Simulation summary

We ran DFT-PBEsol on fcc Ca [Fm-3m] (+2% biaxial strain in the (111) plane, other dimensions held) and found that its average nearest-neighbor distance is 3.884 Å, its min. Ca–1NN distance is 3.884 Å and its maximum first-shell Ca–neighbour separation r$_{max}$ is 3.935 Å.
When zinc-blende ZnS (+1% axial strain along [111] at fixed cross-section) is calculated with DFT-PBEsol, the average nearest-neighbor distance is 2.327 Å, the min. Zn–1NN distance is 2.327 Å and the maximum first-shell Zn–neighbour separation r$_{max}$ is 2.333 Å.
We ran DFT-PBEsol on trigonal Zr$_2$CB [P$\bar{3}$m1, No. 164] (with the lattice vectors of Zr$_2$CN) and found that its average nearest-neighbor distance is 2.289 Å and its ⟨d⟩ from the B site to its 6 NNs is 2.350 Å.
When rhombohedral ordered Sc$_{0.5}$In$_{0.5}$N [R$\bar{3}$m, No. 166] (shear strain of +5.4% between the [0001] and [1$\bar{1}$00] directions) is calculated with DFT-PBEsol, the average nearest-neighbor distance is 2.213 Å, the min. In–1NN distance is 2.240 Å and the maximum first-shell In–neighbour separation r$_{max}$ is 2.358 Å.
We ran DFT-PBEsol on YScGaN3 [P3m1] (on the lattice of YScInN3) and found that its average nearest-neighbor distance is 2.297 Å and its ⟨d⟩ from the Ga site to its 6 NNs is 2.272 Å.
We ran DFT-PBEsol on rhombohedral BeZnSe$_2$ [R3m, No. 160] ((0001) in-plane biaxial strain of +1.5%, no out-of-plane cell relaxation) and found that its average nearest-neighbor distance is 2.297 Å, its min. Zn–1NN distance is 2.414 Å and its maximum first-shell Zn–neighbour separation r$_{max}$ is 2.443 Å.
When hexagonal NbPt [P6$_3$/mmc, No. 194] (with the lattice vectors of NbCu) is calculated with DFT-r2SCAN, the average nearest-neighbor distance is 2.470 Å and the ⟨d⟩ from the Pt site to its 8 NNs is 2.532 Å.
When trigonal ordered Si$_{0.5}$Ge$_{0.5}$ [P$\bar{3}$m1, No. 164] (+3.6% axial strain along [0001] at fixed cross-section) is calculated with DFT-r2SCAN, the average nearest-neighbor distance is 2.417 Å, the min. Ge–1NN distance is 2.439 Å and the maximum first-shell Ge–neighbour separation r$_{max}$ is 2.479 Å.
We ran DFT-PBEsol on NaTl-type NaIn ((001) in-plane biaxial strain of +2.4%, no out-of-plane cell relaxation) and found that its average nearest-neighbor distance is 3.217 Å, its min. In–1NN distance is 3.217 Å and its maximum first-shell In–neighbour separation r$_{max}$ is 3.217 Å.
We ran DFT-PBEsol on cubic zinc selenide [F$\bar{4}$3m, No. 216] (with the lattice vectors of ZnS) and found that its average nearest-neighbor distance is 2.321 Å and its ⟨d⟩ from the Se site to its 4 NNs is 2.321 Å.
We ran DFT-PBEsol on TaNb3 [P4/mmm] (on the lattice of TaMo3) and found that its average nearest-neighbor distance is 2.736 Å and its mean radius of the first coordination shell around the niobium site is 2.879 Å.
We ran DFT-PBEsol on cubic WNb [Pm$\bar{3}$m, No. 221] (with the lattice vectors of WMo) and found that its average nearest-neighbor distance is 2.721 Å and its ⟨d⟩ from the Nb site to its 8 NNs is 2.721 Å.
We ran DFT-PBEsol on cubic LiCu$_2$Al [Fm$\bar{3}$m, No. 225] (with the lattice vectors of LiAg$_2$Al) and found that its average nearest-neighbor distance is 2.701 Å and its ⟨d⟩ from the Cu site to its 8 NNs is 2.701 Å.
We ran DFT-PBEsol on hexagonal Ti$_2$Mg [P6$_3$/mmc, No. 194] (with the lattice vectors of Ti$_2$Ga) and found that its average nearest-neighbor distance is 2.620 Å and its ⟨d⟩ from the Mg site to its 11 NNs is 2.783 Å.
When tetragonal Zr$_4$CN$_3$ [P4/mmm, No. 123] (with the lattice vectors of Ti$_4$CN$_3$) is calculated with DFT-PBEsol, the average nearest-neighbor distance is 2.111 Å and the ⟨d⟩ from the Zr site to its 6 NNs is 2.113 Å.
When cubic yttrium phosphide [Fm$\bar{3}$m, No. 225] (with the lattice vectors of LaP) is calculated with DFT-PBEsol, the average nearest-neighbor distance is 2.988 Å and the ⟨d⟩ from the Y site to its 6 NNs is 2.988 Å.
We ran DFT-PBEsol on cubic zinc oxide [F$\bar{4}$3m, No. 216] (+2% axial strain along [001] at fixed cross-section) and found that its average nearest-neighbor distance is 1.984 Å, its min. Zn–1NN distance is 1.984 Å and its maximum first-shell Zn–neighbour separation r$_{max}$ is 1.984 Å.
We ran DFT-PBEsol on ScAlN2 [R-3m] (+1.12% shear strain between [0001] and [11-20]) and found that its average nearest-neighbor distance is 2.100 Å, its min. Sc–1NN distance is 2.181 Å and its maximum first-shell Sc–neighbour separation r$_{max}$ is 2.197 Å.
When trigonal CaCd$_2$P$_2$ [P$\bar{3}$m1, No. 164] (with the lattice vectors of CaZn$_2$P$_2$) is calculated with DFT-PBEsol, the average nearest-neighbor distance is 2.539 Å and the ⟨d⟩ from the Cd site to its 4 NNs is 2.542 Å.
We ran DFT-PBEsol on Zn2HgSeTe2 [I-4m2] (on the lattice of Cd2HgSeTe2) and found that its average nearest-neighbor distance is 2.717 Å and its ⟨d⟩ from the Zn site to its 4 NNs is 2.690 Å.
We ran DFT-PBEsol on trigonal Hf$_2$VN$_3$ [P$\bar{3}$m1, No. 164] (with the lattice vectors of Hf$_2$ZrN$_3$) and found that its average nearest-neighbor distance is 2.242 Å and its ⟨d⟩ from the V site to its 6 NNs is 2.212 Å.
When cubic aluminum [Fm$\bar{3}$m, No. 225] ((001) in-plane biaxial strain of +1.5%, no out-of-plane cell relaxation) is calculated with DFT-PBEsol, the average nearest-neighbor distance is 2.860 Å, the min. Al–1NN distance is 2.860 Å and the maximum first-shell Al–neighbour separation r$_{max}$ is 2.881 Å.
When orthorhombic ordered Sn$_{0.5}$Si$_{0.5}$O$_2$ [Cmmm, No. 65] (with the lattice vectors of SnGeO$_4$) is calculated with DFT-PBEsol, the average nearest-neighbor distance is 1.893 Å and the ⟨d⟩ from the Si site to its 6 NNs is 1.882 Å.
We ran DFT-PBEsol on tetragonal YRu$_2$Si$_2$ [I4/mmm, No. 139] (with the lattice vectors of LaRu$_2$Si$_2$) and found that its average nearest-neighbor distance is 2.555 Å and its ⟨d⟩ from the Y site to its 18 NNs is 3.284 Å.
We ran DFT-r2SCAN on rhombohedral RbO$_3$F [R3m, No. 160] (remark: doubtful) and found that its average nearest-neighbor distance is 1.877 Å, its c-axis lattice parameter is 10.72 Å and its ⟨d⟩ from the F site to its 3 NNs is 2.370 Å.
When marcasite-type iron diselenide [Pnnm, No. 58] (+2% axial strain along [001] at fixed cross-section) is calculated with DFT-PBEsol, the average nearest-neighbor distance is 2.335 Å, the min. Se–1NN distance is 2.335 Å and the maximum first-shell Se–neighbour separation r$_{max}$ is 2.577 Å.
When β-beryllium oxide (shear strain of +2.25% between the [100] and [001] directions) is calculated with DFT-PBEsol, the average nearest-neighbor distance is 1.614 Å, the min. Be–1NN distance is 1.614 Å and the maximum first-shell Be–neighbour separation r$_{max}$ is 1.671 Å.
When L12 scandium trialuminide (with the lattice vectors of ScGa$_3$) is calculated with DFT-PBEsol, the average nearest-neighbor distance is 2.864 Å and the ⟨d⟩ from the Al site to its 12 NNs is 2.864 Å.
We ran DFT-PBEsol on tetragonal InAl$_2$P$_2$As [I$\bar{4}$m2, No. 119] (with the lattice vectors of GaAl$_2$P$_2$As) and found that its average nearest-neighbor distance is 2.361 Å and its ⟨d⟩ from the In site to its 4 NNs is 2.469 Å.
We ran DFT-PBEsol on cubic lithium bismuthide [Fm$\bar{3}$m, No. 225] (with the lattice vectors of Li$_3$Sb) and found that its average nearest-neighbor distance is 2.811 Å and its ⟨d⟩ from the Bi site to its 8 NNs is 2.811 Å.
When rhombohedral NaInSe$_2$ [R$\bar{3}$m, No. 166] ((0001) in-plane biaxial strain of +3.6%, no out-of-plane cell relaxation) is calculated with DFT-PBEsol, the average nearest-neighbor distance is 2.879 Å, the min. In–1NN distance is 2.810 Å and the maximum first-shell In–neighbour separation r$_{max}$ is 2.810 Å.
When fcc palladium (shear strain of +2.25% between the [110] and [001] directions) is calculated with DFT-PBEsol, the average nearest-neighbor distance is 2.719 Å, the min. Pd–1NN distance is 2.719 Å and the maximum first-shell Pd–neighbour separation r$_{max}$ is 2.763 Å.